DFT results

CsPd4Se2Cl4 [I-42m] | r2SCAN | density 4.90 g cm⁻³ | decomposition energy ΔEd (compound minus competing phases) 16 meV per atom | cohesive energy Ec 3.33 eV per atom | total density of states (TDOS) at EF 0.21 per eV per atom
hexagonal N5 Nb1 Ti4 [P63/mmc, no. 194] | r2SCAN | density 6.06 g cm⁻³ | decomposition energy ΔEd (compound minus competing phases) 2 meV per atom | cohesive energy Ec 6.72 eV per atom | total density of states (TDOS) at EF 0.36 per eV per atom
triclinic O28 Re1 S4 Sb5 [P1, no. 1] | r2SCAN+rVV10 | density 4.94 g cm⁻³ | decomposition energy ΔEd (compound minus competing phases) 18 meV per atom | cohesive energy Ec 4.41 eV per atom
tetragonal Pt1 Se4 Yb5 [I4/m, no. 87] | r2SCAN+rVV10 | density 9.44 g cm⁻³ | decomposition energy ΔEd (compound minus competing phases) 92 meV per atom | cohesive energy Ec 4.80 eV per atom
monoclinic Cr5 Se8 [C2/m, no. 12] | r2SCAN | density 5.28 g cm⁻³ | decomposition energy ΔEd (compound minus competing phases) 46 meV per atom | cohesive energy Ec 3.65 eV per atom | total density of states (TDOS) at EF 0.24 per eV per atom
monoclinic Cu4 La1 Y1 [C2/m, no. 12] | r2SCAN | density 6.96 g cm⁻³ | decomposition energy ΔEd (compound minus competing phases) 8 meV per atom | cohesive energy Ec 4.15 eV per atom | total density of states (TDOS) at EF 0.57 per eV per atom
orthorhombic Bi2 Hf2 Na1 Ta4 [Amm2, no. 38] | r2SCAN | density 12.50 g cm⁻³ | decomposition energy ΔEd (compound minus competing phases) 80 meV per atom | cohesive energy Ec 5.68 eV per atom | total density of states (TDOS) at EF 0.89 per eV per atom
Sr3LaZnRuO8 [Amm2] | r2SCAN | density 5.97 g cm⁻³ | decomposition energy ΔEd (compound minus competing phases) -13 meV per atom | cohesive energy Ec 5.42 eV per atom
monoclinic Ba2 Mg1 O3 [C2/c, no. 15] | r2SCAN+rVV10 | density 5.50 g cm⁻³ | decomposition energy ΔEd (compound minus competing phases) 34 meV per atom | cohesive energy Ec 5.32 eV per atom
triclinic C14 Cs2 Te3 [P-1, no. 2] | r2SCAN+rVV10 | density 3.58 g cm⁻³ | decomposition energy ΔEd (compound minus competing phases) 42 meV per atom | cohesive energy Ec 6.36 eV per atom | total density of states (TDOS) at EF 0.06 per eV per atom
monoclinic Cd1 Cu2 Mg3 Rh2 Sb4 [Pm, no. 6] | r2SCAN+rVV10 | density 7.10 g cm⁻³ | decomposition energy ΔEd (compound minus competing phases) 140 meV per atom | cohesive energy Ec 3.41 eV per atom | total density of states (TDOS) at EF 0.44 per eV per atom
triclinic Li2 O7 W2 [P-1, no. 2] | r2SCAN | density 6.03 g cm⁻³ | decomposition energy ΔEd (compound minus competing phases) -3 meV per atom | cohesive energy Ec 5.93 eV per atom
monoclinic Ag5 Nb8 O24 [P2/m, no. 10] | r2SCAN | density 4.88 g cm⁻³ | decomposition energy ΔEd (compound minus competing phases) 96 meV per atom | cohesive energy Ec 5.76 eV per atom | total density of states (TDOS) at EF 0.14 per eV per atom
orthorhombic Co1 Ga1 Sc1 [Pnma, no. 62] | PBEsol | density 6.34 g cm⁻³ | decomposition energy ΔEd (compound minus competing phases) 0 meV per atom | total density of states (TDOS) at EF 0.81 per eV per atom
SbP4 [C2/m] | r2SCAN+rVV10 | density 3.68 g cm⁻³ | decomposition energy ΔEd (compound minus competing phases) 54 meV per atom | cohesive energy Ec 3.34 eV per atom | total density of states (TDOS) at EF 0.19 per eV per atom
rhombohedral Au1 Be6 S14 Tl1 Zn6 [R3, no. 146] | r2SCANh | density 4.29 g cm⁻³